Calculated properties

We ran phonons alone in r2SCAN, at 300 K on P2 S1 Sc3 [Immm] (spin-orbit: if heavy) and found that its phonon-limited electrical resistivity at 300 K is 13.86 μΩ·cm and its electronic mean free path ℓ at T = 300 K from r²SCAN, with any spin–orbit coupling correction included is 13.4 nm. When Cd3 In1 Mg3 [R3] is calculated with r2SCAN, from the Fermi surface, the mean intraband plasma frequency is 7.09 eV. When ZrRhSn [P-62c] is calculated with r2SCAN, the magnetic moment is 0.00 μB per atom. We ran r2SCAN+rVV10 on As2 Ge1 Si1 [P6₃mc] and found that its ΔHf is -0.05 eV atom⁻¹. We ran r2SCAN+rVV10 on the (110) surface of Nb3Ag [P4/mmm] and found that its WF is 4.52 eV. We ran HSE06 on LiLa2VO6 [C2] and found that its calculated band gap is 4.76 eV. We ran HSE06, intrinsic part, bands filled at 300 K on Bi1 Hf1 [P2₁3] and found that its σSH (HSE06) is -775 ħ/e S/cm and its SHC for spin along the spin-current direction (HSE06) is 146 ħ/e S/cm. We ran r2SCAN+rVV10 on Cs2 Se2 Te1 [Cmc2₁] and found that its mean atomic volume is 38.5 Å³ per atom. When S1 Sc1 Te1 [C2/m] is calculated with r2SCAN, the ΔHf is -1.53 eV atom⁻¹. When BiCdO3 [R3] is calculated with r2SCANh, the magnetic moment is 0.00 μB per atom. We ran HSE06 on Al4 H3 Li1 O8 [Cm] and found that its calculated band gap is 7.69 eV. We ran a learned potential, in random cells that it relaxed and DFT didn't on Ag1 Ba1 Li1 Si1 Te4 [I4̄] (pair: Ag Li) and found that its MLIP ordering energy (MLIP-relaxed cells, no DFT relaxation) is -1 meV/atom. We ran r2SCAN on In3 Li2 Sn3(011̄2) surface [P3̄m1] and found that its surface formation energy is 0.50 J m-2. When Bi2Ti4O11 [C2/c] is calculated with r2SCAN+U, the calculated smallest valence-to-conduction band separation at the same k-point is 3.03 eV. We ran PBEsol, for the best-conducting or the mean polarisation on Ca1 Mg1 S8 Tm5 [Immm] (wavelength: 555, thickness: 200) and found that its ħω_p of the lowest plasmon (most conductive polarisation or polarisation average) is 1.73 eV. When TcBe3 [Pm-3m] is calculated with r2SCAN, the ΔHf is -0.28 eV atom⁻¹. When HfTaN2 [P4/mmm] is calculated with r2SCAN, the root mean square Fermi velocity is 10.32 10⁵ m/s, the plasma frequency ωp along a is 9.90 eV, the plasma frequency along the b axis is 9.90 eV and the ωp,c is 9.50 eV. When Li1 O2 Sb1 [C2/c] is calculated with r2SCAN, the bulk elastic modulus is 25 GPa. We ran r2SCAN, from the optical spectrum on As1 Ni1 V1 [Pnma] and found that its ωp,intra is 1.02 eV. We ran r2SCAN on As1 Cd2 In1 S2(010) surface [Cmc2₁] and found that its surface formation energy is 0.44 J m-2. We ran r2SCAN+U on Cu1 O1 [P1̄] and found that its calculated band gap is 1.55 eV. When Ca4 I4 O8 Si2 Sn1 Sr1 [P1] is calculated with r2SCAN, the magnetic moment is 0.00 μB per atom. When VMo3N [P4/nmm] is calculated with r2SCAN, the ΔHf is -0.41 eV atom⁻¹. We ran r2SCAN on Lu2 O3 Sc1 [Pmmn] and found that its ΔHf is -3.09 eV atom⁻¹. When F2 O1 Ta1 [P4/mmm] is calculated with r2SCAN+rVV10, the spin polarization of the current (negative for minority spin) is 0.00 %, the root mean square Fermi velocity is 4.40 10⁵ m/s, the minimum plasma frequency over all directions is 2.33 eV, the ρ × λ is 23.0 10⁻¹⁶ Ω m², the (ρλ)_min (best transport axis) is 14.7 10⁻¹⁶ Ω m² and the worst-axis ρλ product is 32.3 10⁻¹⁶ Ω m². When Mo1 S2 Se4 W2(0001) surface [R3m] is calculated with r2SCAN+rVV10, the surface formation energy is 0.19 J m-2. We ran r2SCAN+U on CuNbO3 [R3c] and found that its rigidity modulus is 42 GPa and its E is 115 GPa. When Cl4 Cu7 S3 [Cm] is calculated with r2SCAN, the photon-energy span of the optically clear window above the lowest-lying plasmon mode is 0.19 eV, the spectral width of the hyperbolic region is 0.20 eV, the chroma in the L*a*b* color space is 11, the L* is 31, the a* is 10 and the b* is 4. In the lab, Cu2V2O7 (C2/c) shows a density of 3.869 g/cm³ (β (ziesite), calculated from X-ray cell). We ran r2SCAN+U on ziesite (Cu₂V₂O₇) and found that its crystallographic density Dx is 3.85 g/cm^3 and its decomposition energy (negative if stable) is -6 meV/atom. We ran r2SCAN+DMFT at 600 K with a fixed double counting on B4 Mn1 Th1 [Pbam] (double counting: fixed, bands: r2scan, kelvin: 600) and found that its relative change in resistivity for a tenfold reduction in the assumed scattering rate is 57 %. Measurements on Al1 Cu1 Te2 (chalcopyrite, I-42d) find a band gap of 2.06 eV (300 K). When Al1 Cu1 Te2 [R3m] is calculated with r2SCAN+rVV10, the calculated band gap is 0.28 eV. We ran r2SCAN on Be2 Mo1 Nb4 Si1 [I4/mcm] and found that its crystallographic density Dx is 7.25 g/cm^3, its decomposition energy (negative if stable) is 29 meV/atom, its cohesive energy per atom is 5.86 eV atom⁻¹ and its density of states at the Fermi level is 0.59 per eV per atom.